DFT results

We ran r²SCAN on HSE06 geometries on substitutional Be on the Ga site in beta-gallium oxide [C2/m] (charge +1, spin 1, on the Ga site with 4 O at a mean 1.84 Å, about C1 symmetry, nucleus: Ga with 4 O at 1.83 to 1.87 Å, 5.13 Å from the atom with the most spin) (remark: a lower, rearranged state exists; the isotropic part lacks core polarization; in a test radical the isotropic part was over 25% off the all-electron value) and found that its isotropic hf interaction constant a of ⁶⁹Ga is -15.9 MHz and its ⁶⁹Ga anisotropic hyperfine parameter b (A∥ = a + 2b) is 0.42 MHz. We ran HSE06 on substitutional Li on the Ga site neighboring substitutional Si on the Ga site in gallium nitride (charge +1, spin 1, about C1 symmetry, nucleus: Ga with 4 N at 1.92 to 1.98 Å, 1.94 Å from the atom with the most spin) (remark: the isotropic part lacks core polarization) and found that its isotropic hf interaction constant a of ⁶⁹Ga is -52.8 MHz and its ⁶⁹Ga anisotropic hyperfine parameter b (A∥ = a + 2b) is 0.58 MHz. We ran HSE06 on substitutional O on the P site neighboring substitutional Si on the Ga site in gallium phosphide (charge +1, spin 1/2, about Cs symmetry, nucleus: Ga with 4 P at 2.36 to 2.38 Å, 3.8 Å from the atom with the most spin, mean of 2 alike) (remark: this charge is never the stable one; the isotropic part lacks core polarization) and found that its isotropic hf interaction constant a of ⁶⁹Ga is 51.8 MHz and its ⁶⁹Ga anisotropic hyperfine parameter b (A∥ = a + 2b) is 2.98 MHz.